First-principles data

Task: estimate the HSE06 result for a (010) thin film of copper indium sulfide (film thickness ~8 Å, plane indexed on the ordered lattice, Se replacing the outermost S atoms).
Answer: electron affinity 4.0 eV

Task: estimate the rMS-RPBEl result for a (0 1 0) slab of SrAuSbSe3 (P2_1/m, #11) (t_film = 8.0 Å).
Answer: electron affinity 3.8 eV